With r²SCAN+rVV10, we obtain for the reaction Ti-O + H2S → Ti-SH + H-O of one molecule with one Ti-O bond in non-crystalline TiO₂ (at one 1.96 Å bond picked as typical, with the attacked Ti bonded to 6 O, and the leaving O to 3 Ti at angles of 99° and 102° to the bond, in the product) (remark: a learned potential made the glass; other bonds change too; the attacked bond doesn't fully break) a partial charge of the attacked titanium from Bader analysis of 2.28 e, a Bader charge on the leaving O atom of -1.28 e, a Bader charge on the S atom of the molecule of -0.47 e and a net Bader charge on the transferring H of 0.66 e.
Calculations on a substitutional Se on the site of a threefold N with two Al and one Ga neighbours, near the SiO₂/polar Al₀.₂₅Ga₀.₇₅N interface (1.0 Å into the Al0.25Ga0.75N from interface 2, the N face, (000-1), of Al0.25Ga0.75N against SiO2) with r2SCAN meta-GGA (remark: one site in one model; one charge is only metastable; includes a wider rearrangement of the stack; its depth differs with its charge; the same calculation in HSE06 missed its lab check) yield a defect transition level (+2/+1) above E_V of Al₀.₂₅Ga₀.₇₅N of -0.15 eV and a defect transition level (+2/0) above E_V of Al₀.₂₅Ga₀.₇₅N of -0.09 eV.
With r²SCAN+rVV10, we obtain for one Cl2 molecule in amorphous SiO2 of ordinary density, built by bond switching (at one cell's bottleneck, in a ring of 7 Si and 7 O atoms, centred 1.94 Å from the nearest atom of the undisturbed glass, closest contact Cl to O 2.66 Å, at the transition state) (remark: the glass is a bond-switching model) a molecular Bader charge of 0.01 e, a molecular bond distance d_mol of 1.985 Å, a largest shift in position of a host atom of 0.66 Å and a glass strain energy of 1.10 eV.
With DD-r²SCAN, we obtain for tin at the hafnium position paired with tantalum at the hafnium position in monoclinic HfO₂ (net spin 1 μB at charge -2 and 2 μB at charge -3) (remark: the pair isn't bound at some charges; the host also self-traps holes; such values missed their lab check) a vertical emission energy for radiative hole capture at charge state -3 of 5.10 eV.
Calculations on the band of the C-H stretch of CH3 bonded to N (the lower in wavenumber of 2 such; 2 modes per cell) at the reacting site before the step NMe2* + H* → HNMe2 (earlier: HNMe2 dissociates at a bond to H) on clean Rh(111) (1.0 nm² cell) with DFT (PBEsol) (remark: not checked against measurements) yield an infrared intensity per cell for polarization perpendicular to the surface of 5.0 km/mol.
Calculations on the decomposition of surface-bound O₃ to surface-bound O₂ and O on Ru(0001) with 2.9 coadsorbed PF₃ per nm² (1.02 nm² cell) with harmonic transition-state theory on RPBE//rev-vdW-DF2 (remark: an adsorbed state may be short-lived; only a state on top of the layer, and a chemisorbed one may have been missed; it may split as it lands; no saddle was found on the path) yield a log10 of the forward rate constant in s⁻¹ at 200 °C of 13.0, a log10 of the forward rate constant in s⁻¹ at 300 °C of 13.1 and a log10 of the forward rate constant in s⁻¹ at 400 °C of 13.1.
Calculations on a surface Ti atom (bonded to 5 N, and to N of the adsorbate; level with the adsorbate-free surface's top heavy atom) beside intact adsorbed Sn(NMe2)4 on bare TiN (100) substrate (coverage 0.86 per nm²) with RPBE ΔSCF on r²SCAN+rVV10 geometries (remark: its lab check passed, but had no case like this; at best metastable, as a reacted form is lower) yield a XPS chemical shift of Ti 2p3/2 from the substrate component of 0.16 eV.
With PBEsol ΔSCF on HSE06 geometries, we obtain for an N atom (bonded to 1 H at 1.03 Å and 3 Si at 1.83 to 1.93 Å; 4.6 Å from the defect's centre; 4.7 Å into the amorphous Si2N2O from the other interface) at an O vacancy (charge +2; 2.8 Å into the amorphous Si2N2O from the interface) in a stack of Si2N2O on Si(001) (remark: atoms' shifts narrowly missed their lab check; one small model of the interface) a N 1s core-level shift (CLS) referenced to the same atom in the defect-free cell of 2.30 eV, a N 1s binding-energy shift excluding final-state screening, vs. the same atom with no defect of 2.52 eV and a core-hole screening contribution to the N 1s shift with respect to the same atom in the absence of the defect of -0.22 eV.
Calculations on an individual zinc adatom on the surface of monolayer 1T-HfS₂ with transition-state theory on r²SCAN+rVV10 (remark: this method missed its lab check on barriers; the prefactor is assumed, and may be tenfold off; only a scale, as the barrier is under 3 kT) yield a hopping rate per path in the easiest direction at 25 °C of 1.3e+12 s⁻¹, a hopping rate per path in the easiest direction at 100 °C of 2.2e+12 s⁻¹, a hopping rate per path in the easiest direction at 250 °C of 4.4e+12 s⁻¹ and a hopping rate per path in the easiest direction at 400 °C of 6.9e+12 s⁻¹.
With r2SCAN meta-GGA, we obtain for silver at the zinc position paired with silicon at the zinc position in zincite (ZnO) (charge +1, C1 symmetry, local vibrational mode: the 2nd highest of 5) (remark: its lab check passed, but had no case like this) a harmonic vibrational frequency shift on substituting ³⁰Si for the defect's ²⁸Si of -11.9 cm^-1.
With optB88-vdW//rev-vdW-DF2, we obtain for the elementary step BH₂OC(CH₃)(CHC(CH₃)(O))* → BHOC(CH₃)(CHC(CH₃)(O))* + H* over the Co(0001) slab (remark: the same calculation in rev-vdW-DF2 missed its lab check; a lower, chelated state may have been missed) an E_TS − E_IS, with the adsorbed reactant as initial state of 0.21 eV.
With r2SCAN meta-GGA, we obtain for vacancy-mediated migration of bismuth in cubic ZrC (space group Fm-3m) (on C's site, paired with a vacancy of C, rich limits set by the pure elements or spontaneous vacancies, ignoring other compounds) (remark: this method missed its lab check; diffusion in real samples may be far faster) a Zr-rich activation energy for diffusion via equilibrium vacancies of 3.42 eV and a C-rich activation energy for diffusion via equilibrium vacancies of 4.56 eV.
With rev-vdW-DF2, we obtain for Co(CH₂CHCH₂)(CO)₃ on Co/Si-terminated CoSi(100) with 5.1 preadsorbed CH₃ per nm² (1.56 nm² cell) (remark: this method missed its lab check on clean surfaces; an adsorbed state may be short-lived) a ΔΔE_ads vs. clean surface (positive = weaker binding) of 0.79 eV.
With r²SCAN+rVV10 with HSE06 band edges, we obtain for chlorine at the selenium position in rhombohedral Bi₂Se₃ (space group R-3m) (on the 6c site with 3 Bi neighbours at a mean 2.85 Å, in the growth that favours it most, with chemical potentials relative to the elements of -1.72 eV for Cl and -0.73 eV for Se) (remark: not checked against measurements) a formation energy in the +1 charge state with the Fermi level at the valence band maximum of -0.40 eV and a midgap formation energy of 0.01 eV.
With DFT (PBEsol), we obtain for a kink in the step along [011] on the (100) surface of cubic Ir (space group Fm-3m) (unreconstructed, from the vicinal (29 -5 3) surface with kinks 10.8 Å apart and terraces 9.8 Å wide, mean over the Ir atoms with 8 neighbours within 3.25 Å) a z − z_bulk (z along the outward normal of the vicinal surface) of -0.10 Å, an average bond length change relative to bulk of -1.5 % and an ε_d − E_F (occupied states only) of -2.98 eV.
Calculations on calcium at the molybdenum position in tetragonal Mo₂N (space group I4₁/amd) with optB86b-vdW on r²SCAN geometries (remark: not checked against measurements; the host's order may not be its lowest; the perfect host can distort, which makes this less sure; may not be converged with the cell's size) yield a defect formation energy of dissolved Ca, chemical potentials fixed by bulk Ca and bulk Mo of -0.46 eV.
Calculations on P on Si's site with added H near the interface of HfSiO4 on Si(001) (3.2 Å into the Si from interface 1, the upper (001) face of Si against HfSiO4) with HISS (remark: one site in one model; a metastable level in HSE06; its depth differs with its charge; the same calculation in HSE06 missed its lab check) yield a thermodynamic charge-state transition energy (+1/0) from the top of the silicon valence band of 0.36 eV.
With HSE06 ΔSCF on r²SCAN+rVV10 geometries, we obtain for an N atom (in H7N3Ta; bonded to 2 H and Ta; one of 2 alike) of the adsorbed product of the step N-H* + N-Ta(NH2)4* → (N)2Ta(NH2)3* + NH3 (earlier: TaCl5 binds at N-H and loses Cl as HCl, then NH3 replaces the grafted group's Cl with NH2, releasing HCl (four times)) on AlN(10-10), with one NH2 on each top Al and one H on each top N (coverage 1.08 per nm²) (remark: not checked against measurements; one NH2 had gained or lost an atom beforehand, which the equation doesn't show; the product may have lower forms) a XPS chemical shift of N 1s vs. N bonded to 3 H in NH₃(g) of -3.12 eV.
Calculations on vacancy-mediated migration of rhenium in trigonal Ni₂Al₃ (space group P-3m1) (on Ni's site, paired with a vacancy of Ni) with r2SCAN meta-GGA yield a Re magnetic moment at the saddle point of 0 μ_B, a transition-state relaxation volume of 3.4 Å3, a closest Re-Al contact in the saddle-point configuration of 2.40 Å and a closest Re-Ni contact in the saddle-point configuration of 2.87 Å.
With PBEsol ΔSCF on r²SCAN geometries, we obtain for chlorine at the selenium position paired with nitrogen at the selenium position in zinc-blende ZnSe (charge 0, atom: Cl with 4 Zn at 2.52 to 3.16 Å, part of the defect) (remark: such values missed their lab check, which had only other elements) a Cl 2p core-level binding energy shift relative to substitutional Cl on the Se site in charge state +1 of -0.40 eV.
With RPBE, we obtain for an ordered alloy with Re on 1 of 16 W sites in W (space group Im-3m) (neutral W15Re cell of symmetry Pm-3m) a lattice constant a_avg expressed for the parent unit cell of 3.191 Å.
Calculations on the bimolecular gas-phase exchange GeH₄ + BCl₃ → GeH₃Cl + BHCl₂ with r²SCAN-D4//ωB97X-D3(BJ) (remark: not checked against measurements) yield an activation enthalpy at 298 K relative to the separated reactants on the singlet surface of 101.1 kJ/mol.
Calculations on the band of the symmetric Hf-O stretch of O bonded to Hf and Zr (mixed with the Zr-O stretch of O bonded to Hf and Zr; antisymmetric Zr-O stretch of O bonded to Hf and three Zr; one mode per cell) at the reacting site after the step O-H* + O-HfCl3* → (O)2HfCl2* + HCl (earlier: HfCl4 binds at O-H and loses Cl as HCl) on ZrO₂(-111) (monoclinic, hydroxylated, 4.5 bridging OH/nm²) (1.3 nm² cell) with DFT (PBEsol) (remark: not checked against measurements; the product may have lower forms) yield an infrared intensity per cell for polarization perpendicular to the surface of 1.7 km/mol.
With HSE06 ΔSCF on r²SCAN geometries, we obtain for a Ga atom (neighbours O at 1.84, 1.86, 1.88 and 1.88 Å; nearest metal Zn at 2.95 Å) in amorphous Ga-Zn-O with Ga:Zn = 1:5 (defect-free, quenched sample 4) (remark: not checked against measurements; a learned potential made the glass) a Ga 2p XPS binding energy shift vs. the mean over Ga atoms in the defect-free film of 0.17 eV.